* clean (111) surface of copper, reaction nPrCOOH → C4H7O2* + H* (by O-H scission; nPrCOOH = butanoic acid), surface cell area 0.88 nm², p = 10 Pa: transition-state theory on optB88-vdW//r2SCAN+rVV10 (remark: r2SCAN+rVV10 missed its lab check on sticking probabilities; assumes that the H is carried off) log10 of the net rate per site in s⁻¹, ignoring competing reactions (150 °C) 1.0, log10 of the net rate per site in s⁻¹, ignoring competing reactions (250 °C) 0.8, log10 of the net rate per site in s⁻¹, ignoring competing reactions (350 °C) 0.7, log10 of the net rate per site in s⁻¹, ignoring competing reactions (450 °C) 0.7
* clean (110) surface of tungsten, reaction HfCp(NMe2)3 → Hf(C5H5)(NMe2)2* + NMe2* (HfCp(NMe2)3 = (cyclopentadienyl)tris(dimethylamido)hafnium) at a full inhibitor layer of butylphosphonic acid (bound by BuPO3H2 → PC4H10O3* + ½ H2; 5.4 per nm²), less one molecule per cell,, surface cell area 1.48 nm², p = 10 Pa: transition-state theory on r2SCAN+rVV10 (remark: not checked against measurements; a surface atom is drawn up, over an unknown barrier; from a constrained structure, not a true saddle; the final products' energy is unknown; the inhibitors move aside, over an unknown barrier; the reference layer relaxed to a lower form; with estimated vibrations) log10 of the net rate per site in s⁻¹, ignoring competing reactions (150 °C) -119.0, log10 of the net rate per site in s⁻¹, ignoring competing reactions (250 °C) -97.6, log10 of the net rate per site in s⁻¹, ignoring competing reactions (350 °C) -83.1
* non-crystalline HfO2 with 6.7 surface OH groups per square nanometer, reaction C6H13S* + H2O → HexSH + OH* at a full inhibitor layer of hexanethiol (bound by HexSH + OH* → C6H13S* + H2O; 4.2 per nm²), surface cell area 1.19 nm², p = 10 Pa: transition-state theory on rev-vdW-DF2//r2SCAN+rVV10 (remark: r2SCAN+rVV10 missed its lab check on layers' densities and losses; one patch of a glass that a learned potential made; the loss may only thin the layer) log10 of the net rate per site in s⁻¹, ignoring competing reactions (150 °C) -2.8, log10 of the net rate per site in s⁻¹, ignoring competing reactions (250 °C) -1.9, log10 of the net rate per site in s⁻¹, ignoring competing reactions (350 °C) -1.3, log10 of the net rate per site in s⁻¹, ignoring competing reactions (450 °C) -0.9
* a-Si3N4 slab terminated by NH2 (4.3 nm⁻²) and NH (4.3 nm⁻²), reaction N-[C2H6ClSi]* + Hf(NMe2)4 → N-Hf(NMe2)3* + [C2H6ClSi]NMe2 (Hf(NMe2)4 = tetrakis(dimethylamido)hafnium) at a full inhibitor layer of dichlorodimethylsilane (bound by SiMe2Cl2 + H* → SiC2H6Cl* + HCl; 2.6 per nm²), less one molecule per cell,, surface cell area 1.16 nm², p = 10 Pa: transition-state theory on r2SCAN+rVV10 (remark: not checked against measurements; a higher saddle may lie on the way; an unconfirmed saddle; its edge-sharing tetrahedra may be unusually reactive; one patch of a glass that a learned potential made; the slab has a lower form; with estimated vibrations) log10 of the net rate per site in s⁻¹, ignoring competing reactions (150 °C) -31.3, log10 of the net rate per site in s⁻¹, ignoring competing reactions (250 °C) -26.5, log10 of the net rate per site in s⁻¹, ignoring competing reactions (350 °C) -23.2
* non-crystalline SiO2 with 4.1 surface OH groups per square nanometer, reaction O-[C3H9Si]* + AlEt3 → O-AlEt2* + [C3H9Si]Et (AlEt3 = triethylaluminium) at a full inhibitor layer of (dimethylamino)trimethylsilane (bound by SiMe3(NMe2) + H* → SiC3H9* + C2H7N; 2.8 per nm²), surface cell area 1.45 nm², p = 10 Pa: transition-state theory on HSE06-D3(BJ)//r2SCAN+rVV10 (remark: not checked against measurements; one patch of a glass that a learned potential made; the slab has a lower form; with estimated vibrations) log10 of the net rate per site in s⁻¹, ignoring competing reactions (150 °C) -19.9, log10 of the net rate per site in s⁻¹, ignoring competing reactions (250 °C) -16.8, log10 of the net rate per site in s⁻¹, ignoring competing reactions (350 °C) -14.6
* Si(100)-(2×1) surface with one NH2 and one H per dimer and all NH2 groups aligned on one side of the row, reaction Si-H* + SiMe3(NMe2) → Si-SiMe3* + HNMe2 (SiMe3(NMe2) = (dimethylamino)trimethylsilane), surface cell area 1.18 nm², p = 10 Pa: transition-state theory on optB88-vdW//r2SCAN+rVV10 (remark: r2SCAN+rVV10 missed its lab check on sticking probabilities; a higher saddle may lie on the way; the saddle covers only part of the step; with estimated vibrations) log10 of the net rate per site in s⁻¹, ignoring competing reactions (150 °C) -14.2, log10 of the net rate per site in s⁻¹, ignoring competing reactions (250 °C) -12.2, log10 of the net rate per site in s⁻¹, ignoring competing reactions (350 °C) -10.7, log10 of the net rate per site in s⁻¹, ignoring competing reactions (450 °C) -9.7
* pristine (100) surface of TiN, reaction [C6H4N3]* + Ru(tmm)(CO)3 → [C6H4N3]Ru(tmm)(CO)2* + CO (Ru(tmm)(CO)3 = tricarbonyl(trimethylenemethane)ruthenium) at a full inhibitor layer of benzotriazole (bound by benzotriazole → C6H4N3* + ½ H2; 5.0 per nm²), surface cell area 1.78 nm², p = 10 Pa: transition-state theory on rev-vdW-DF2//r2SCAN+rVV10 (remark: not checked against measurements; from a constrained structure, not a true saddle; other bonds change too; the final products' energy is unknown; with estimated vibrations) log10 of the net rate per site in s⁻¹, ignoring competing reactions (150 °C) -73.2, log10 of the net rate per site in s⁻¹, ignoring competing reactions (250 °C) -59.6, log10 of the net rate per site in s⁻¹, ignoring competing reactions (350 °C) -50.4
* bare Ru(0001), reaction [C5H6O2]H* + Hf(NEtMe)4 → [C5H6O2]Hf(NEtMe)3* + HNEtMe (Hf(NEtMe)4 = tetrakis(ethylmethylamido)hafnium) at a full inhibitor layer of acetylacetone (enol) (bound by Hacac → C5H7O2* + ½ H2; 2.5 per nm²), less one molecule per cell,, 1.57 nm² cell, gas at 10 Pa: transition-state theory on rev-vdW-DF2//r2SCAN+rVV10 (remark: not checked against measurements; with estimated vibrations) log10 of the net rate per site in s⁻¹, ignoring competing reactions (150 °C) 3.9, log10 of the net rate per site in s⁻¹, ignoring competing reactions (250 °C) 2.2, log10 of the net rate per site in s⁻¹, ignoring competing reactions (350 °C) 0.8
* clean (110) surface of molybdenum, reaction C6H9* + H2 → hexyne + H* at a full inhibitor layer of 3-hexyne (bound by hexyne → C6H9* + ½ H2; 3.3 per nm²), surface cell area 1.54 nm², p = 10 Pa: transition-state theory on optB88-vdW//r2SCAN+rVV10 (remark: r2SCAN+rVV10 missed its lab check on layers' densities and losses; a lower path may exist; the loss may only thin the layer; the reference surface relaxed to a lower form; the saddle covers only part of the step; the saddle may be that of another motion; the top comes before the co-reactant splits) log10 of the net rate per site in s⁻¹, ignoring competing reactions (150 °C) -11.7, log10 of the net rate per site in s⁻¹, ignoring competing reactions (250 °C) -7.4, log10 of the net rate per site in s⁻¹, ignoring competing reactions (350 °C) -4.7, log10 of the net rate per site in s⁻¹, ignoring competing reactions (450 °C) -2.8
* AlN(0001) with 3/4 ML NH2 and 1/4 ML NH3 on the top-layer Al atoms, reaction N-H* + SiMe3(NMe2) → N-SiMe3* + HNMe2 (SiMe3(NMe2) = (dimethylamino)trimethylsilane), surface cell area 1.00 nm², p = 10 Pa: transition-state theory on optB88-vdW//r2SCAN+rVV10 (remark: r2SCAN+rVV10 missed its lab check on sticking probabilities; a lower path may exist; the polar slab has an unscreened field) log10 of the net rate per site in s⁻¹, ignoring competing reactions (150 °C) -27.3, log10 of the net rate per site in s⁻¹, ignoring competing reactions (250 °C) -22.7, log10 of the net rate per site in s⁻¹, ignoring competing reactions (350 °C) -19.6, log10 of the net rate per site in s⁻¹, ignoring competing reactions (450 °C) -17.3
* amorphous Si2N2O slab bearing NH2 (1.7 nm⁻²), OH (3.4 nm⁻²) and NH (3.4 nm⁻²), reaction N-H* + Ge2H6 → N-GeH3* + GeH4, surface cell area 1.18 nm², p = 10 Pa: transition-state theory on r2SCAN+rVV10 (remark: this method missed its lab check on sticking probabilities; a higher saddle may lie on the way; an approximate top, which may be no true saddle; its edge-sharing tetrahedra may be unusually reactive; one patch of a glass that a learned potential made; the slab has a lower form; with estimated vibrations) log10 of the net rate per site in s⁻¹, ignoring competing reactions (150 °C) -16.0, log10 of the net rate per site in s⁻¹, ignoring competing reactions (250 °C) -13.0, log10 of the net rate per site in s⁻¹, ignoring competing reactions (350 °C) -10.9, log10 of the net rate per site in s⁻¹, ignoring competing reactions (450 °C) -9.4
* amorphous Al2O3 with 7.2 OH per nm², reaction O-H* + MoO2Cl2 → O-MoO2Cl* + HCl at a full inhibitor layer of methanesulfonic acid (bound by MeSO3H + OH* → CH3SO3* + H2O; 3.6 per nm²), 1.11 nm² cell, gas at 10 Pa: transition-state theory on optB88-vdW//r2SCAN+rVV10 (remark: not checked against measurements; one patch of a glass that a learned potential made; the slab has a lower form; with estimated vibrations) log10 of the net rate per site in s⁻¹, ignoring competing reactions (250 °C) -10.7, log10 of the net rate per site in s⁻¹, ignoring competing reactions (400 °C) -8.4, log10 of the net rate per site in s⁻¹, ignoring competing reactions (550 °C) -6.9
* a-WO3 with 4.1 OH/nm² (W native oxide model), reaction O-H* + Ru(tmm)(CO)3 → O-Ru(CO)3(tmm·H)* (Ru(tmm)(CO)3 = tricarbonyl(trimethylenemethane)ruthenium) at a full inhibitor layer of (dimethylamino)trimethylsilane (bound by SiMe3(NMe2) + H* → SiC3H9* + C2H7N; 2.7 per nm²), surface cell area 1.46 nm², p = 10 Pa: transition-state theory on HSE06-D3(BJ)//r2SCAN+rVV10 (remark: not checked against measurements; a higher saddle may lie on the way; one patch of a glass that a learned potential made; the product can fall back, so it assumes a further step that takes 1 s; with estimated vibrations) log10 of the net rate per site in s⁻¹, ignoring competing reactions (150 °C) -44.5, log10 of the net rate per site in s⁻¹, ignoring competing reactions (250 °C) -38.7, log10 of the net rate per site in s⁻¹, ignoring competing reactions (350 °C) -34.7